{"formula": "wurtzite AlN with 12.5% Be and 12.5% Zr on the cation sublattice", "case": "fully relaxed, one Al₃₆Be₆Zr₆N₄₈ SQS, uniform switching through the layered hexagonal (P6_3/mmc) structure", "xc": "HSE06 on r2SCAN+rVV10 geometries", "computed band gap (at the transition state) [eV]": 2.22}